Compound	Symmetry	Method	E_form [eV atom⁻¹]
BiIrO4	P21/c	r²SCAN	-1.01